Simulation summary

GeBi2Te4 (R-3m, #166), ε_biax = -1% in the (10-10) plane
functional: rVV10
conduction-band effective mass: 0.12 m₀

AgAlO2 (P63/mmc), +4.5% shear strain between [0001] and [11-20]
functional: SOGGA11
conduction-band effective mass: 0.51 m₀

CoSn (Pm-3m, #221)
functional: SevenNet-0 (machine-learned potential)
Hill-averaged shear modulus GH: 7.84 GPa
Young's modulus E in the Hill approximation: 23.07 GPa
second-order elastic constant C11: 149.3 GPa
second-order elastic constant C12: 126.1 GPa
second-order elastic constant C44: 6.00 GPa
ν_VRH: 0.471

Zn6S5Te (R3)
functional: PET-OMat-S (machine-learned potential)
softest optical mode frequency at q = 0 (negative if unstable): 59.90 cm^-1

CdHg2ZnS4 (P3m1, #156)
functional: LDA
formation energy: -0.5 eV per atom

Ir8Ni (I4/mmm, #139), +2% biaxial (110) strain at constant perpendicular cell length
functional: r2SCAN
DOS near EF (about ±0.2 eV): 1.147 states/eV per atom
strain energy: 26.50 meV per atom
average in-plane stress (tensile positive): 14.42 GPa

α-germanium selenide, under 2 GPa pressure
functional: SCAN
remark: doubtful: it includes the strain energy of another functional's geometry
enthalpy referenced to the rock salt (B1) polymorph: 15.01 meV per atom

NaRhS2 (R3m, #160)
functional: HSEsol+SOC
calculated lowest direct band-gap energy E_dir: 2.128 eV
harmonic mean of the directional hole effective masses: 1.498 m₀

KLiNb2O6 (Amm2, #38)
functional: SCAN0
calculated electronic band gap: 4.8 eV

potassium trichlorocuprate(I) (K2CuCl3) (I4/mmm, #139)
functional: r2SCAN
harmonic mean of the directional hole effective masses: 2.936 m₀

GaB2NP2 (P3m1)
functional: PBEsol
second-order elastic constant C13: 55.92 GPa
second-order elastic constant C33: 404.6 GPa
second-order elastic constant C44: 107.5 GPa
ν_VRH: 0.188
Vickers hardness predicted by an empirical model: 19.90 GPa
vL (polycrystal): 9.301 km s⁻¹

WMoNi2 (P4/mmm, #123)
functional: PBEsol
calculated electronic band gap: 0.0 eV